DFT results

With rev-vdW-DF2, we obtain for NbReS2Te2 (space group Pmn2_1, No. 31) (+1.2% equibiaxial strain in (001)) a DOS within ~0.4 eV of EF of 0.417 states/eV per atom, a strain energy Es of 3.514 meV per atom and a half-trace of the in-plane stress tensor (compression negative) of 1.976 GPa.
Calculations on K2NiF4-type Sr2MoO4 with PBEsol yield a DOS within ~0.4 eV of EF of 0.349 states/eV per atom.
With PBE+rVV10L, we obtain for ordered Si1.5Ge0.5C (space group Cmc2_1, No. 36) (external pressure of 4 GPa) (remark: doubtful) a DOS within ~0.4 eV of EF of 0.211 states/eV per atom.
With PW91, we obtain for tantalum(IV) carbide (space group P6_3mc, No. 186) a DOS within ~0.4 eV of EF of 0.430 states/eV per atom.